## Ir(111) (clean surface), C atom (bonded to H, O and 2 C) of intact adsorbed AlMe2(OiPr), coverage 0.98 per nm²
r2SCAN ΔSCF on r2SCAN+rVV10 geometries results
remark: not checked against measurements; partly dissociated, with a bond stretched by over 18%
core-level C 1s binding-energy shift (relative to C bonded to H, O and 2 C in gaseous AlMe2(OiPr), after adding the adsorbate-free surface's work function): -0.71 eV
initial-state part of the C 1s shift (relative to C bonded to H, O and 2 C in gaseous AlMe2(OiPr), after adding the adsorbate-free surface's work function): 1.59 eV
final-state (screening) part of the C 1s shift (relative to C bonded to H, O and 2 C in gaseous AlMe2(OiPr), after adding the adsorbate-free surface's work function): -2.30 eV

## a-InGaZnO4 (cooling rate 3 K/ps), In atom (bonded to 6 O at 2.08 to 2.41 Å), defect-free, quenched sample 7
HSE06 on r2SCAN geometries results
remark: such values missed their lab check, which had only other elements; a learned potential made the glass
C_Q(¹¹⁵In): -92 MHz

## bare Ru(0001), reaction OMe* → H2C=O* + H* (ligand's decomposition on a metal; following MeOH → OMe* + H), 1.01 nm² cell
r2SCAN+rVV10 results
activation energy: 0.71 eV
reverse reaction barrier: 0.75 eV

## interstitially incorporated Cs in amorphous SiO2, Fermi level at mid-gap
r2SCAN+rVV10 on r2SCAN geometries results
remark: not checked against measurements; a learned potential made the glass
preferred charge state: 1 e

## SiIN(C(CH3)(NCH3))(CH3) on the Ni-terminated δ-Ni2Si(100) surface (b < a < c)
rev-vdW-DF2 results
remark: this method missed its lab check; an adsorbate has partly split
ΔEf (references: CH4(g), NH3(g), SiH4(g), HI(g), H2(g)): 0.63 eV

## the gas-phase dissociative ionization e⁻ + In(MeCp) → In⁺ + MeCp + 2 e⁻
r2SCAN-D4//ωB97X-D3(BJ) results
remark: not checked against measurements
thermochemical reaction threshold ΔE(0 K): 8.89 eV

## hydroxylated monoclinic HfO2(-111), with 2.3 terminal OH and 2.3 bridging OH per nm², C atom (bonded to 3 H and O) of intact adsorbed MeOH, coverage 0.76 per nm²
PBEsol ΔSCF on r2SCAN+rVV10 geometries results
remark: its lab check passed, but had no case like this
C 1s XPS binding energy referred to the vacuum level of the surface before adsorption and calibrated to a single measured peak: 291.47 eV

## an isolated pair of neutral K and Ru atoms, lowest electronic state found, relative to the separate atoms
scalar-relativistic PBE0 results
remark: not checked against measurements
E_int at R = 0.25 Å: 8840.7 eV
E_int at R = 0.3 Å: 5875.6 eV
E_int at R = 0.35 Å: 4041.9 eV
E_int at R = 0.4 Å: 2803.0 eV
E_int at R = 0.45 Å: 2011.3 eV
E_int at R = 0.5 Å: 1483.6 eV

## gaseous BMeCl, name: chloro(methyl)boron
PBE0-D3(BJ)//ωB97X-D3(BJ) results
remark: not checked against measurements
IP_vert: 8.13 eV
EA_vert: 0.08 eV
adiabatic electron affinity Eea: 0.44 eV
anion vertical detachment energy: 0.99 eV

## CdTe (F-43m), interstitial-type Frank partial dislocation, Burgers vector 1/3⟨111⟩, line along ⟨110⟩, fault plane (111), lowest core structure found, dipole array with cores 24 Å apart
dielectric-dependent r2SCAN hybrid on r2SCAN geometries results
remark: not checked against measurements
total energy per unit length of dislocation line, E_core + Eel + ESF, Cd/Te core average: 0.589 eV/Å

## beta-Ga2O3 (C2/m), Al–Si defect pair (AlGa–SiGa), charge +1, on the Ga site with 6 O at 1.94 to 2.07 Å and the Ga site with 4 O at 1.84 to 1.87 Å, atom: Si with 4 O at 1.65 to 1.66 Å, part of the defect
PBEsol ΔSCF on r2SCAN geometries results
remark: such values missed their lab check; the frozen core may make Si's shifts 10 to 20% too large
Si 2p BE shift referenced to the silicon-on-gallium defect with charge +1: 0.00 eV

## gas-phase reaction Ge(OMe)4 + NH3 → Ge(NH2)(OMe)3 + MeOH
transition-state theory on r2SCAN-D4//PBE0-D3(BJ) results
remark: not checked against measurements; the barrier from the reactants' complex may be much higher
log10 of the pseudo-first-order rate constant in s⁻¹ at 100 Pa of co-reactant and 200 °C: -4.3
log10 of the pseudo-first-order rate constant in s⁻¹ at 100 Pa of co-reactant and 300 °C: -3.1
log10 of the pseudo-first-order rate constant in s⁻¹ at 100 Pa of co-reactant and 400 °C: -2.3

## dipolar dissociation (DD) channel e⁻ + YCl2(SH) → [SH]⁻ + [YCl2]⁺ + e⁻ (gas phase)
r2SCAN-D4//ωB97X-D3(BJ) results
remark: not checked against measurements
thermochemical reaction threshold ΔE(0 K): 8.32 eV

## single Mn adatom on α-cristobalite SiO2(101) with 4.9 single silanols per nm², unreacted with the surface
r2SCAN+rVV10 results
remark: this method missed its lab check
single-atom adsorption strength relative to the gas-phase atom (higher = more strongly bound): 0.44 eV

## gas-phase dissociation Ge(NHMe)(NEtMe) → Ge(NHMe) + NEtMe
PBE0-D3(BJ)//ωB97X-D3(BJ) results
remark: not checked against measurements
energy required to break the bond at T = 0 K: 2.90 eV

## boron–bromine neutral-atom pair in isolation, lowest electronic state found, classical scattering by the repulsive part of the potential, by centre-of-mass energy
scalar-relativistic LDA results
remark: not checked against measurements
momentum transfer cross-section σmt at a collision energy of 100 eV: 2.32 Å²
momentum transfer cross-section σmt at a collision energy of 300 eV: 1.24 Å²
momentum transfer cross-section σmt at a collision energy of 1000 eV: 0.549 Å²
momentum transfer cross-section σmt at a collision energy of 3000 eV: 0.220 Å²

## bare TiN(100), Cl atom (bonded to Ti of the surface) of reacted HCl (split into Cl (on Ti) and H (on Ti)), coverage 0.86 per nm²
r2SCAN ΔSCF on r2SCAN+rVV10 geometries results
remark: not checked against measurements; other products may be lower
Cl 2p3/2 XPS chemical shift referenced to Cl bonded to H in the free HCl molecule after addition of the adsorbate-free surface's work function: -6.64 eV
initial-state component of the Cl 2p3/2 binding energy shift with respect to Cl bound to H in gaseous HCl, vacuum-referenced by adding the adsorbate-free surface's work function: -3.01 eV
core-hole screening part of the Cl 2p3/2 CLS relative to Cl bonded to H in an isolated HCl molecule, with the pre-adsorption surface work function added to the binding energy: -3.63 eV

## the reaction CH2CCHCC* → CHCCHCC* + H* on Al/Rh-terminated RhAl(110)
harmonic transition-state theory on rev-vdW-DF2 results
remark: this method missed its lab check on barriers
log₁₀ of the forward rate constant kf (s⁻¹) at 200 °C: 8.6
log₁₀ of the forward rate constant kf (s⁻¹) at 300 °C: 9.6
log₁₀ of the forward rate constant kf (s⁻¹) at 400 °C: 10.2
log10 of the reverse rate coefficient in s⁻¹ per surface site at 300 °C, for unit coverages of the reacting species: 7.1

## H-loss channel forming SiBr⁻ in DEA to gaseous SiHBr
CCSD(T)//ωB97X-D3(BJ) results
remark: not checked against measurements
thermochemical reaction threshold ΔE(0 K): 1.72 eV

## amorphous Si3N4 with surface densities of 4.3 NH2 and 4.3 NH per nm², reaction N-H* + HfCl4 → N-HfCl3* + HCl at a full inhibitor layer of hexafluoroacetylacetone (enol) (bound by Hhfac + NH2* → C5HO2F6* + NH3; 1.7 per nm²), 1.16 nm² cell
optB88-vdW//r2SCAN+rVV10 results
remark: not checked against measurements; its edge-sharing tetrahedra may be unusually reactive; one patch of a glass that a learned potential made; the slab has a lower form
transition-state energy referenced to the reactants at infinite separation: 0.83 eV
surface reaction barrier starting from the adsorbed state: 1.66 eV
change in transition-state energy on inhibition, inhibited minus uninhibited, most favourable site on each surface: 2.05 eV
final-state energy with products adsorbed, relative to reactants at infinite separation: 0.54 eV
energy of the separated products relative to the separated reactants: 0.19 eV

## (103) twin boundary of MnP-structured NiSi
RPBE results
remark: not checked against measurements; a lower structure may exist
grain boundary energy: 0.674 J/m^2

## gaseous SnOI, name: iodooxotin
ωB97X-D3(BJ) results
Hirshfeld charge on Sn: 0.43 e
Hirshfeld charge on O: -0.28 e
Hirshfeld charge on I: -0.15 e
Hirshfeld spin density on Sn: 0.01
Hirshfeld spin density on O: 0.91
Hirshfeld spin density on I: 0.09

## bare Cu(111) slab, reaction [C4H10O3P]* + MoO2Cl2 → Cl* + [C4H10O3P]MoO2Cl* at a full inhibitor layer of butylphosphonic acid (bound by BuPO3H2 → PC4H10O3* + ½ H2; 5.4 per nm²), 1.48 nm² cell
optB88-vdW//r2SCAN+rVV10 results
remark: not checked against measurements; a chelated product may be lower
final-state energy with products adsorbed, relative to reactants at infinite separation: -0.28 eV

## 4H-SiC (P63mc), Be on C's site, on the quasi-cubic site of C, net spin 0 μB at charge +2 and 1 μB at charge +1, in a metastable form at charge +1
HSE06 + one-dimensional multiphonon theory results
remark: it has rearranged away from the named sites; one charge is never the lowest (negative U); from an extrapolated curve; other routes probably dominate; such values missed their lab check badly, and real capture can be far faster
electron capture cross-section σn at 300 K via direct multiphonon emission, defect charge q = +2 before capture: 1.7e-20 cm²
electron capture cross-section σn at 150 K via direct multiphonon emission, defect charge q = +2 before capture: 1.1e-20 cm²
electron capture cross-section σn at 450 K via direct multiphonon emission, defect charge q = +2 before capture: 4.3e-20 cm²
electron trapping coefficient at 300 K via direct multiphonon emission, trap charge state +2 prior to capture: 3.4e-13 cm³/s
local Arrhenius activation energy of the electron-capture cross-section σn at about 300 K, trap charge +2 before capture: 0.04 eV

## C (Fd-3m), Si_i migration, path: the lowest for long-range travel, charge 0
r2SCAN meta-GGA results
remark: a change of spin could lower the barrier
migration energy ΔEm: 6.62 eV

## palladium–mercury neutral-atom pair in isolation, lowest electronic state found, positive if the Hg end is positive
scalar-relativistic r2SCAN results
permanent dipole moment (PDM) at R = 0.9 Å: 1.37 D
permanent dipole moment (PDM) at R = 1 Å: -0.83 D
permanent dipole moment (PDM) at R = 1.1 Å: -0.99 D
permanent dipole moment (PDM) at R = 1.2 Å: -0.80 D
permanent dipole moment (PDM) at R = 1.3 Å: 1.03 D
permanent dipole moment (PDM) at R = 1.4 Å: 0.91 D

## solid Nb(C9H20N3)(NMe2)4 (C9H20N3 has SMILES CCN=C([N-]C(C)(C)C)N(C)C), molecular crystal, space group P21/c, 4 formula units per primitive cell, hypothetical packing copied from the Ta analogue
rev-vdW-DF2 results
remark: this method missed its lab check on differences between like compounds; probably too high, as the crystal has no thermal expansion or disorder
solid-to-vapor entropy change at 1 bar and 298 K: 224 J/(mol K)

## gas-phase dissociative ionization e⁻ + Hhfac → CF3C(OH)CHCO⁺ + CF3 + 2 e⁻, parent molecule: hexafluoroacetylacetone (enol)
r2SCAN-D4//ωB97X-D3(BJ) results
thermochemical reaction threshold ΔE(0 K): 10.45 eV

## loss of one H atom from adsorbed CH2N to the Mo(111) surface, leaving HCN* and H*
harmonic transition-state theory on RPBE//rev-vdW-DF2 results
log₁₀ of the forward rate constant kf (s⁻¹) at 200 °C: 8.2
log₁₀ of the forward rate constant kf (s⁻¹) at 300 °C: 9.1
log₁₀ of the forward rate constant kf (s⁻¹) at 400 °C: 9.7
log10 of the reverse rate coefficient in s⁻¹ per surface site at 300 °C, for unit coverages of the reacting species: 4.7

## gas-phase reaction Sr(dmap)2 + H2O → Sr(OH)(dmap) + Hdmap, dmap: 1-dimethylamino-2-propoxo
CCSD(T)//PBE0-D3(BJ) results
remark: not checked against measurements; the saddle lies below the separated products; the reactants first form a complex; the barrier from the reactants' complex may be much higher
Δ‡H (one step, 298 K, from separated reactants): -95.2 kJ mol⁻¹

## rutile SnO2 (P42/mnm), Mo on Sn's site, charge +2
r2SCAN meta-GGA results
Mo self-force constant along the softest principal axis: 23.5 eV/Å²
intermediate principal value of the onsite force-constant tensor Φii of the molybdenum atom: 27.8 eV/Å²
on-site force constant of Mo along the stiffest direction: 38.4 eV/Å²

## the gas-phase dissociative electron attachment e⁻ + AlMe2(NEtMe) → AlMe2 + NEtMe⁻
r2SCAN-D4//ωB97X-D3(BJ) results
remark: not checked against measurements
thermochemical reaction threshold ΔE(0 K): 3.24 eV